Sr₂CuF₆ (space group Cmce) was studied in r2SCAN+U, where its modulus of elasticity in shear equals 31 GPa and its Young's modulus equals 82 GPa.
Within r²SCAN, AgAsO₂ (space group P2₁) is found to have a modulus of elasticity in shear of 10 GPa and a Young's modulus of 29 GPa.
ordered ZnTe₀.₈S₀.₂ (space group P3m1) was studied in r2SCAN+rVV10, where its modulus of elasticity in shear equals 25 GPa and its Young's modulus equals 66 GPa.
Hg2GeSe4 (space group I-4) was studied in r2SCAN+rVV10, where its modulus of elasticity in shear equals 18 GPa and its Young's modulus equals 47 GPa.
C15 LaIr₂ was studied in r²SCAN, where its modulus of elasticity in shear equals 68 GPa and its Young's modulus equals 182 GPa.
Within r²SCAN, Ti₄CuN₂ (space group Cmcm) is found to have a modulus of elasticity in shear of 122 GPa and a Young's modulus of 305 GPa.
Within r²SCAN, Nd₆RuO₁₂ (space group R3̄) is found to have a modulus of elasticity in shear of 59 GPa and a Young's modulus of 156 GPa.
barium triselenide (space group P4̄2₁m) was studied in r2SCAN+rVV10, where its modulus of elasticity in shear equals 23 GPa and its Young's modulus equals 58 GPa.
MgBe₂Te₃ (space group Cmc2₁) was studied in r²SCAN, where its modulus of elasticity in shear equals 27 GPa and its Young's modulus equals 69 GPa.
YCrTeO₆ (space group P3̄1c) was studied in r²SCAN, where its modulus of elasticity in shear equals 80 GPa and its Young's modulus equals 205 GPa.
RbCr₃S₅ (space group C2/m) was studied in r²SCAN, where its modulus of elasticity in shear equals 38 GPa and its Young's modulus equals 94 GPa.
Lu₂Fe₂Cl (space group P6₃/mmc) was studied in r²SCAN, where its modulus of elasticity in shear equals 24 GPa and its Young's modulus equals 64 GPa.
rock-salt thorium(IV) carbide (space group Fm3̄m) was studied in GGA-PBEsol, where its modulus of elasticity in shear equals 75 GPa and its Young's modulus equals 191 GPa.
Ba₆Ga₅N (space group R3̄c) was studied in r²SCAN, where its modulus of elasticity in shear equals 17 GPa and its Young's modulus equals 44 GPa.
Within r²SCAN, Ti₄O₃N (space group Pm3̄m) is found to have a modulus of elasticity in shear of 109 GPa and a Young's modulus of 282 GPa.
Within r²SCAN, La4Al3O10 (space group I4/mmm) is found to have a modulus of elasticity in shear of 113 GPa and a Young's modulus of 284 GPa.
Within r2SCAN+U+rVV10, 2H-CuAlO2 (space group P63/mmc) is found to have a modulus of elasticity in shear of 84 GPa and a Young's modulus of 219 GPa.
Within r2SCAN+rVV10, (CH₆N₃)(C₃H₂O₅N₅)·H₂O (space group P1̄) is found to have a modulus of elasticity in shear of 8 GPa and a Young's modulus of 22 GPa.
TmMn₂O₅ (space group Pbam) was studied in r2SCAN+U, where its modulus of elasticity in shear equals 94 GPa and its Young's modulus equals 241 GPa.
Within r²SCAN, Y₃Co₃Ga₈ (space group Immm) is found to have a modulus of elasticity in shear of 65 GPa and a Young's modulus of 161 GPa.
Within r²SCAN, Ti5CuSb2 (space group I4/mcm) is found to have a modulus of elasticity in shear of 62 GPa and a Young's modulus of 158 GPa.
NaCaP (space group F4̄3m) was studied in r2SCAN+rVV10, where its modulus of elasticity in shear equals 26 GPa and its Young's modulus equals 65 GPa.
KNiH₃ (space group P6₃/mmc) was studied in r²SCAN, where its modulus of elasticity in shear equals 19 GPa and its Young's modulus equals 49 GPa.
CoNi₃Si₄ (space group Pm) was studied in r²SCAN, where its modulus of elasticity in shear equals 92 GPa and its Young's modulus equals 237 GPa.